Within scalar-relativistic r2SCAN, a pair of neutral Nb and I atoms in vacuum (lowest state identified, spin-unrestricted SCF) is found to have a net number of unpaired spins (0.35 Å apart) of 2, a net number of unpaired spins (0.4 Å apart) of 2, a net number of unpaired spins (0.45 Å apart) of 2, a net number of unpaired spins (0.5 Å apart) of 6, a net number of unpaired spins (0.7 Å apart) of 0.00 and a net number of unpaired spins (0.8 Å apart) of 0.00.
HfCl4 adsorbed on Si(100)-(2×1), with one F on each dimer atom (coverage 0.85 per nm², intact) was studied in ωB97M-V//r2SCAN+rVV10 (remark: not checked against measurements; at best metastable, as a reacted form is lower in r2SCAN+rVV10), where its adsorption energy (negative if bound) equals -0.77 eV.
the second transition state in the aqueous cleavage of the Si-O bond of Si(OH)2F-OSiH3 (a cluster model of SiO2) by water (helped by acetic acid) (3 further explicit waters, etchant at 1 mol/L, associative path; at this point: 2 H transfers) was studied in ωB97M-V/SMD//B3LYP-D4, where its Si-O Wiberg bond order (bond to the leaving group) equals 0.68, its intrinsic atomic orbital charge on the central Si equals 1.92 e and its intrinsic atomic orbital charge on the leaving O equals -1.02 e.
Within ωB97M-V//ωB97X-D3(BJ), the gas-phase dissociative electron attachment e⁻ + GaMe(AsH3) → Ga(AsH3)⁻ + CH3 (remark: not checked against measurements) is found to have a thermochemical threshold energy at 0 K of 2.36 eV.